Computed values

Formula & Space group & System & Theory & Remark & Result \\
\hline
SrPdAs & P63/mmc, hexagonal & - & r2SCAN & - & formation energy from the elements -1.1 eV/atom \\
Cu2ZnSiS4 & Pmn21, orthorhombic & - & r2SCAN & - & Fröhlich αe 0.35; Fröhlich polaron binding energy for electrons 13.9 meV; large-polaron mass m_pol (electrons) 0.277 m₀; Fröhlich αh 0.70; large hole polaron binding energy 28.6 meV; effective mass of the large hole polaron 1.127 m₀ \\
Mn3WO6 & R3 & - & r²SCAN+U+rVV10 & - & bulk modulus 151 GPa \\
NaSnSbTe3 & P3m1 & - & r²SCAN+rVV10 & - & bulk modulus 35 GPa \\
HgCd2S3 & Cc & - & HSE06 & - & theoretical Eg^dir 1.52 eV; theoretical electronic band gap Eg with SOC included 1.51 eV \\
YIr2In7 & I4/mmm, tetragonal & (001) facet & r²SCAN+rVV10 & - & surface formation energy 1.1 J m⁻² \\
Tm4GaS3 & I4/mmm & - & r²SCAN+rVV10 & 4f moments left out & magnetic moment 0.0 μB per atom \\
LiCuIn2Te4 & I-4, tetragonal & - & r²SCAN+rVV10 & - & elastic shear modulus 16 GPa; Young's modulus 42 GPa \\
Pb2MoO5 & C2/m & (11-1) surface & r²SCAN+rVV10 & - & ionization potential (IP) 5.2 eV \\
Pb5MgTi2Nb2O15 & Cm, monoclinic & - & r2SCAN & - & average volume per atom 13 Å^3/atom \\
ZrTaSb & I4/mmm & (001) surface & r2SCAN & - & r²SCAN adsorption energy E_ads of molecularly adsorbed H2O -0.72 eV \\
Th3BSe2 & C2/m & - & r²SCAN+rVV10 & - & bulk modulus 100 GPa \\